Calculated properties

OH-terminated amorphous SiO2 (4.1 OH nm⁻²), pentakis(dimethylamido)tantalum adsorbed on a full inhibitor layer of (dimethylamino)trimethylsilane (bound by SiMe3(NMe2) + H* → SiC3H9* + C2H7N; 2.8 per nm²), 1.45 nm² cell, gas at 10 Pa / transition-state theory on r²SCAN+rVV10 (remark: not checked against measurements; one patch of a glass that a learned potential made; the slab has a lower form; with estimated vibrations) / log10 θeq of the intact molecule at 250 °C, neglecting reactions -10.3
clean W(110), MoCl5 adsorbed on a full inhibitor layer of trimethoxy(propyl)silane (bound by Si(nPr)(OMe)3 → SiC5H13O2* + CH2O* + ½ H2; 2.0 per nm²), less one molecule per cell,, 1.48 nm² cell, gas at 10 Pa / transition-state theory on optB88-vdW//r²SCAN+rVV10 (remark: not checked against measurements; its electronic state is in doubt; the reference layer relaxed to a lower form; with estimated vibrations) / log10 θeq of the intact molecule at 400 °C, neglecting reactions 0.0
NH2/NH-terminated amorphous Si3N4 (4.3 NH2/nm², 4.3 NH/nm²), tetraisopropoxohafnium adsorbed on a full inhibitor layer of acetic acid (bound by AcOH + NH2* → C2H3O2* + NH3; 4.3 per nm²), less one molecule per cell,, 1.16 nm² cell, gas at 10 Pa / transition-state theory on optB88-vdW//r²SCAN+rVV10 (remark: not checked against measurements; crowded by its periodic images; one patch of a glass that a learned potential made; the slab has a lower form; with estimated vibrations) / log10 θeq of the intact molecule at 250 °C, neglecting reactions -3.5